Formula  Space group  System  Functional  net magnetic moment μ [μB per atom]
BaOsF6(11-20) slab  R-3m, No. 166  film thickness 7.5 Å  HSE06  0.2